Simulation summary

We ran PBEsol ΔSCF on HSE06 geometries on a Si atom (bonded to 1 O at 1.83 Å and 3 C at 1.85 to 1.86 Å; 1.9 Å from the defect's centre; 2.3 Å into the 4H-SiC from the interface) at a C vacancy (charge +1; spin moment 1 μB; 2.2 Å into the 4H-SiC from the interface) in a stack of SiO2-covered 4H-SiC(11-20) (remark: atoms' shifts narrowly missed their lab check; one small model of the interface; atoms move off their sites; the frozen core made Si's shifts 12% too large in test molecules) and found that its initial-state contribution to the Si 2p core-level shift relative to the same atom without the defect is 1.32 eV and its final-state (screening) contribution to the Si 2p binding energy shift relative to the same atom in the defect-free structure is 0.05 eV.
We ran binary-encounter-Bethe (BEB) theory on Hartree-Fock orbitals with an ωB97M-V threshold on gaseous Pd(OH)(Me-amd) (name: (N,N'-dimethylacetamidinato)(hydroxo)palladium) (remark: not checked against measurements) and found that its Maxwell-averaged electron ionisation rate coefficient ⟨σv⟩ at Te = 2 eV is 5.5e-16 m³/s, its Maxwell-averaged electron ionisation rate coefficient ⟨σv⟩ at Te = 3 eV is 3.9e-15 m³/s, its Maxwell-averaged electron ionisation rate coefficient ⟨σv⟩ at Te = 5 eV is 2.4e-14 m³/s and its Maxwell-averaged electron ionisation rate coefficient ⟨σv⟩ at Te = 10 eV is 1.3e-13 m³/s.
We ran r²SCAN + Landauer transport on the nickel-containing Σ = 7 (321)[-111] symmetrical tilt boundary in body-centred cubic Mo (substitutional at Mo site, 5.38 solute atoms/nm²) (remark: this method missed its lab check on pure metals' clean boundaries; the solute changed the boundary's structure; may not be converged) and found that its segregation-induced change in GB specific resistance is 0.244 fΩ m², its resistance-area product is 1.01 fΩ m², its electron reflection coefficient R (mean) is 54.6 % and its Landauer conductance per unit cross-sectional area is 0.5407 ×10¹⁵ S/m².
When the reaction Ga(C2H5)2* + F* → Ga vacancy + GaF(C2H5)2(g) at a top Ga atom (originally bonded to 5 F) on amorphous GaF3 model (simulation cell with a 1.39 nm² cross-section parallel to the surface) is calculated with ωB97M-V//r²SCAN+rVV10 (remark: not checked against measurements; a state may be metastable; one site of one small amorphous model), the desorption energy of the volatile etch product is 2.54 eV.